compound  symmetry  system  method  remark  result
B2NP  No. 156  -  SevenNet-0 (machine-learned potential)  -  lowest zone-centre optic mode frequency (negative when imaginary) 248.0 cm^-1
potassium lutetium sulfide (KLuS2)  No. 166  at 1 GPa  DFT-PBEsol  -  lowest zone-centre optic mode frequency (negative when imaginary) 106.7 cm^-1
BaBiMnPb  No. 44  -  MACE-MPA-0 (machine-learned potential)  -  lowest zone-centre optic mode frequency (negative when imaginary) 11.82 cm^-1
CrF3Li  No. 198  -  MACE-MPA-0 (machine-learned potential)  -  lowest zone-centre optic mode frequency (negative when imaginary) -231.1 cm^-1
AlB4GaMn4  No. 12  -  SevenNet-0 (machine-learned potential)  -  lowest zone-centre optic mode frequency (negative when imaginary) 97.30 cm^-1
FeSe4Ta  No. 65  -  PET-OMat-S (machine-learned potential)  not the ground state  lowest zone-centre optic mode frequency (negative when imaginary) 12.22 cm^-1
BaN3Sn  No. 221  -  PET-MAD-S 1.6 (machine-learned potential)  -  lowest zone-centre optic mode frequency (negative when imaginary) 126.9 cm^-1
NiAs-type PtSn  P63/mmc  -2% uniaxial strain along [11-20]  DFT-PBEsol  -  lowest zone-centre optic mode frequency (negative when imaginary) 76.49 cm^-1
NaAuSe  Cmme  -  SevenNet-l3i5 (machine-learned potential)  -  lowest zone-centre optic mode frequency (negative when imaginary) -81.86 cm^-1
Al2AsSb  P3m1  +1% uniaxial strain along [1-100]  PET-OMAD-S+D3(BJ) (machine-learned potential)  -  lowest zone-centre optic mode frequency (negative when imaginary) 38.58 cm^-1
O6Pb2SnZr  No. 25  -  SevenNet-0 (machine-learned potential)  -  lowest zone-centre optic mode frequency (negative when imaginary) -57.08 cm^-1
TiW  Cmmm  +2% biaxial strain in the (001) plane, other dimensions held  revPBE  -  lowest zone-centre optic mode frequency (negative when imaginary) 134.1 cm^-1
Al2AsP  No. 160  -3.6% biaxial strain in the (11-20) plane, other dimensions held  DFT-PBEsol  -  lowest zone-centre optic mode frequency (negative when imaginary) 68.21 cm^-1; mean clamped-ion dielectric constant 8.771
GeNi2Pt2Si3  No. 6  -  SevenNet-0 (machine-learned potential)  -  lowest zone-centre optic mode frequency (negative when imaginary) 55.06 cm^-1
CdHgS2  No. 115  -1% uniaxial strain along [110]  MACE-MPA-0 (machine-learned potential)  -  lowest zone-centre optic mode frequency (negative when imaginary) 32.85 cm^-1
Cu3Au-type Pt3Zn  -  -  rev-vdW-DF2  -  lowest zone-centre optic mode frequency (negative when imaginary) 107.6 cm^-1